We ran r2SCAN+rVV10 on a loss peak (mostly the O-H stretch of weakly hydrogen-bonded OH bonded to Ga and In) in the infrared difference spectrum (after less before, reacting groups only, field normal to the surface, 20 cm-1 line width) of the step O-Si(SiCl3)Cl2* + H2O → O-Si(SiCl3)Cl(OH)* + HCl (earlier: Si2Cl6 binds at O-H and loses Cl as HCl; SiCl3 = trichlorosilyl) on OH-terminated amorphous InGaZnO4 (6.9 OH nm⁻²) (1.2 nm² cell) (remark: such values missed their lab check in r2SCAN+rVV10; one small patch, and a learned potential made the glass; the product may have lower forms) and found that its harmonic wavenumber is 3708 cm-1.
When the band of the O-H stretch of OH bonded to Hf (one mode per cell) at the reacting site before the step O-H* + Si2Cl6 → O-Si(SiCl3)Cl2* + HCl (SiCl3 = trichlorosilyl) on hydroxylated monoclinic HfO2(-111), with 2.3 terminal OH and 2.3 bridging OH per nm² (1.3 nm² cell) is calculated with DFT-PBEsol (remark: such values missed their lab check in r2SCAN+rVV10), the harmonic wavenumber is 3704 cm-1.
We ran DFT-PBEsol on the band of the torsion of SH bonded to Zn (mixed with the torsion of SH2 bonded to Zn; one mode per cell) at the reacting site before the step S-H* + MoO2Cl2 → S-MoO2Cl* + HCl on zinc-blende ZnS(110), with one H2S for each top Zn, a third of them split into SH and H (1.2 nm² cell) (remark: less sure, as it couples to atoms that were held) and found that its harmonic wavenumber is 455 cm-1.
We ran RPBE at r2SCAN's lattice on Si on Al's site next to interstitial O in alpha-Al2O3 (R-3c) (charge -1, C1 symmetry, local vibrational mode: the highest of 2) (remark: its lab check passed, but had no case like this) and found that its harmonic wavenumber (80-site cell, one k-point) is 975 cm-1.
We ran r2SCAN+rVV10 on the band of the antisymmetric C-H stretch of CH3 bonded to N (the higher in wavenumber of 2 such; one mode per cell) at the reacting site after the step (O)2Hf(NEtMe)2* + H2O → (O)2Hf(NEtMe)(OH)* + HNEtMe (earlier: Hf(NEtMe)4 binds at O-H and loses NEtMe as HNEtMe, then the grafted group loses NEtMe as HNEtMe to another O-H) on OH-terminated amorphous SiO2 (4.1 OH nm⁻²) (1.5 nm² cell) (remark: such values missed their lab check in r2SCAN+rVV10; one small patch, and a learned potential made the glass; the product may have lower forms) and found that its harmonic wavenumber is 3077 cm-1, its anharmonic wavenumber (Morse estimate) is 2942 cm-1 and its harmonic wavenumber with D in place of H is 2278 cm-1.
We ran rev-vdW-DF2 on the band of the antisymmetric deformation of CH3 bonded to N (mixed with the umbrella of CH3 bonded to N; the lower in wavenumber of 2 such; one mode per cell) at the reacting site after the step Ti(NMe2)4 → Ti(NMe2)3* + NMe2* on bare Ir(111) (1.0 nm² cell) (remark: such values missed their lab check in r2SCAN+rVV10; the product may have lower forms) and found that its harmonic wavenumber is 1347 cm-1.
We ran rev-vdW-DF2 on the band of the antisymmetric N-H stretch of weakly hydrogen-bonded NH2 bonded to Al (2 modes per cell) at the reacting site before the step N-H* + N-Hf(NH2)3* → (N)2Hf(NH2)2* + NH3 (earlier: HfCl4 binds at N-H and loses Cl as HCl, then NH3 replaces the grafted group's Cl with NH2, releasing HCl (three times)) on AlN(10-10) fully covered with Al–NH2 and N–H groups (one adsorbate per top-layer Al or N) (0.9 nm² cell) and found that its harmonic wavenumber (intensity-weighted mean) is 3460 cm-1.
When the Ti-B pair (TiMg–BMg) in rock salt magnesium oxide (charge +3, Cs symmetry, local vibrational mode: the 2nd highest of 4) is calculated with HSE06 at r2SCAN's lattice (remark: its lab check passed, but had no case like this), the harmonic wavenumber is 1179 cm-1.
We ran r2SCAN+rVV10 on a gain peak (mostly the antisymmetric deformation of CH3 bonded to C; the lower in wavenumber of 2 such) in the infrared difference spectrum (after less before, reacting groups only, field normal to the surface, 20 cm-1 line width) of the step SiH3(NiPr2) → SiH3* + NiPr2* on clean (110) surface of molybdenum (1.1 nm² cell) (remark: such values missed their lab check in r2SCAN+rVV10; the product may have lower forms) and found that its harmonic wavenumber is 1444 cm-1.
When the band of the antisymmetric deformation of CH3 bonded to N (the lower in wavenumber of 2 such; 2 modes per cell) at the reacting site after the step Ti(NMe2)4 → Ti(NMe2)3* + NMe2* on clean (0001) surface of ruthenium (1.0 nm² cell) is calculated with DFT-PBEsol (remark: such values missed their lab check in r2SCAN+rVV10; the product may have lower forms), the harmonic wavenumber (intensity-weighted mean) is 1291 cm-1.
When the band of the Si-N stretch of NH bonded to Hf and Si (one mode per cell) at the reacting site after the step N-H* + Hf(NMe2)4 → N-Hf(NMe2)3* + HNMe2 on amorphous Si3N4 with 4.3 NH2/nm² and 4.3 NH/nm² (1.2 nm² cell) is calculated with r2SCAN+rVV10 (remark: such values missed their lab check in r2SCAN+rVV10; one small patch, and a learned potential made the glass; the product may have lower forms), the harmonic wavenumber is 899 cm-1.
We ran DFT-PBEsol on the band of the bend of SiH bonded to three Si (8 modes per cell) at the reacting site after the step Si-H* + MoOCl4 → Si-MoOCl3* + HCl on H-passivated Si(100)-2×1 surface made up of H–Si–Si–H dimers (1.2 nm² cell) (remark: the product may have lower forms) and found that its harmonic wavenumber (intensity-weighted mean) is 585 cm-1.
We ran DFT (r2SCAN) on the vacancy-O pair (VIn–OP) in zinc blende indium phosphide (charge -2, C3v symmetry, local vibrational mode: the 2nd highest of 2, in a phonon gap) (remark: its lab check passed, but had no case like this; the cell may be too small) and found that its harmonic wavenumber is 226 cm-1, its harmonic wavenumber (64-site cell, one k-point) is 237 cm-1 and its harmonic wavenumber (¹⁸O in place of ¹⁶O at the defect's O) is 216 cm-1.
We ran rev-vdW-DF2 on the band of the O-H stretch of hydrogen-bonded OH bonded to two Zr (the higher in wavenumber of 2 such; 2 modes per cell) at the reacting site after the step O-H* + SiMe3(NMe2) → O-SiMe3* + HNMe2 on OH-terminated monoclinic ZrO2(001) (7.5 bridging OH nm⁻²) (1.1 nm² cell) (remark: such values missed their lab check in r2SCAN+rVV10; the product may have lower forms) and found that its harmonic wavenumber (intensity-weighted mean) is 3260 cm-1.
When the O-O pair (OAs–OAs) in cubic gallium arsenide (charge +2, C2v symmetry, local vibrational mode: the 2nd highest of 6, shared by the defect's O and O) is calculated with DFT (r2SCAN), the harmonic wavenumber is 404 cm-1, the harmonic wavenumber (64-site cell, one k-point) is 403 cm-1 and the harmonic wavenumber (¹⁸O in place of ¹⁶O at both of the defect's O) is 383 cm-1.
We ran RPBE at r2SCAN's lattice on the N-N pair (NO–NO) in cubic yttrium oxide (Ia-3) (charge +4, C1 symmetry, local vibrational mode: the only one, mainly a stretch of N-N) (remark: its lab check passed, but had no case like this) and found that its harmonic wavenumber is 2064 cm-1.
When the band of the antisymmetric C-H stretch of CH3 bonded to C (the 3rd highest in wavenumber of 3 such; one mode per cell) at the reacting site after the step ZnEt2 → ZnEt* + Et* on clean (111) surface of rhodium (1.0 nm² cell) is calculated with rev-vdW-DF2 (remark: such values missed their lab check in r2SCAN+rVV10; the product may have lower forms), the harmonic wavenumber is 2910 cm-1.
When the N-Al pair (NO–AlSn) in rutile tin dioxide (charge +4, C1 symmetry, local vibrational mode: the 2nd highest of 6 found about its light atoms, an asymmetric O-N-O stretch) is calculated with PBEsol at r2SCAN's lattice (remark: its lab check passed, but had no case like this; the defect has a further local mode, which wasn't calculated), the harmonic wavenumber is 1158 cm-1.
We ran DFT-PBEsol on the band of the antisymmetric Co-O stretch of O bonded to three Co (2 modes per cell) at the reacting site after the step MoO2Cl2 → MoOCl2* + O* on bare Co(0001) (0.8 nm² cell) (remark: such values missed their lab check in r2SCAN+rVV10; the product may have lower forms) and found that its harmonic wavenumber (intensity-weighted mean) is 448 cm-1.
We ran DFT-PBEsol on the band of the Hf-O stretch of O bonded to Hf and three La (mixed with the La-O stretch of O bonded to Hf and three La; one mode per cell) at the reacting site after the step O-H* + HfCl4 → O-HfCl3* + HCl on hexagonal La2O3(0001) hydroxylated to 10.0 OH groups per nm² (1.2 nm² cell) (remark: such values missed their lab check in r2SCAN+rVV10; one of several forms of this termination; the product may have lower forms) and found that its harmonic wavenumber is 638 cm-1.
We ran rev-vdW-DF2 on the band of the skeletal bend at N bonded to Al, two C and Hf (mixed with the rock of CH3 bonded to N; the higher in wavenumber of 2 such; one mode per cell) at the reacting site after the step Hf(NMe2)4 → Hf(NMe2)3* + NMe2* on clean (111) surface of aluminum (1.1 nm² cell) (remark: such values missed their lab check in r2SCAN+rVV10; the product may have lower forms) and found that its harmonic wavenumber is 465 cm-1.
We ran PBEsol at r2SCAN's lattice on the F-Sn pair (F_i–Sn_Ga) in wurtzite gallium nitride (charge 0, Cs symmetry, local vibrational mode: the 2nd highest of 6, mostly of atoms other than the defect's F) and found that its harmonic wavenumber is 772 cm-1.
When the P-C pair (PSi–CSi) in 3C-silicon carbide (F-43m) (3C polytype, charge +1, Cs symmetry, local vibrational mode: the highest of 6, mostly of atoms other than the defect's C and P, in a phonon gap) is calculated with HSE06 at r2SCAN's lattice (remark: its lab check passed, but had no case like this), the harmonic wavenumber is 724 cm-1.
We ran r2SCAN+rVV10 on the band of the bend of CH bonded to two C and two Ta (mixed with the C-C stretch of CH bonded to two C and Ta; the 5th highest in wavenumber of 9 such; 2 modes per cell) at the reacting site after the step RuCp2 → Ru(C5H5)* + C5H5* on clean (110) surface of tantalum (1.2 nm² cell) (remark: such values missed their lab check in r2SCAN+rVV10; the product may have lower forms) and found that its harmonic wavenumber (intensity-weighted mean) is 960 cm-1.